DFT results

When F-43m CdSe(110) on R-3 MnTiO3(10-14) is calculated with r2SCAN+rVV10 with HSE06 band edges, the VBO (CdSe relative to MnTiO3) is 0.513 eV and the CBO (CdSe relative to MnTiO3) is -1.45 eV. When a tetragonal CuBSe2(101)/tetragonal Cu2WS4(001) heterostructure is calculated with r2SCAN+rVV10 with HSE06 band edges, the VBO (CuBSe2 relative to Cu2WS4) is 1.32 eV and the CBO (CuBSe2 relative to Cu2WS4) is 1.37 eV.